Simulation summary

formula  system  method  remark  decadic logarithm of the reactive sticking coefficient at 300 °C in the absence of blocking by the layer
the reaction chd* → cyclo[CH2CHCHCHCHCH]* + H* on Mo(110) precovered with 10.7 O per nm²  1.12 nm² cell, chd: 1,3-cyclohexadiene  harmonic transition-state theory on rev-vdW-DF2  this method missed its lab check on clean surfaces' barriers; the layer has a lower arrangement that the search missed; the layer rearranges into a higher form than its reference, and a lower one may exist; any barrier to entering the layer is left out; may be too fast, as any rise to the separated fragments isn't counted  0.0
the reaction CH3OH* → CH2OH* + H* on Ru(0001) precovered with 2.0 CH2CHCHCH2 per nm²  1.02 nm² cell  harmonic transition-state theory on optB88-vdW//rev-vdW-DF2  the same calculation in rev-vdW-DF2 missed its lab check on clean surfaces' barriers; any barrier to entering the layer is left out  -4.6
CH3CH(CH3)OH(ads) → CH3CH(CH2)OH(ads) + H(ads) on Me-amd-precovered (2.5 nm⁻²) Ir(111)  1.61 nm² cell, Me-amd: N,N'-dimethylacetamidinate  harmonic transition-state theory on r²SCAN+rVV10//rev-vdW-DF2  the same calculation in rev-vdW-DF2 missed its lab check on clean surfaces' barriers; any barrier to entering the layer is left out; may be too fast, as any rise to the separated fragments isn't counted  -4.4
reaction Rh(acac)(cod)* → Rh(CH3C(O)CHC(CH2)O)(cod)* + H* on Rh(211) precovered with 7.3 CO per nm²  1.78 nm² cell, acac: acetylacetonate, cod: 1,5-cyclooctadiene  harmonic transition-state theory on RPBE//rev-vdW-DF2  the barrier may be too high, as the path starts above the reactants' lowest state; may be too fast, as any rise to the separated fragments isn't counted  -38.0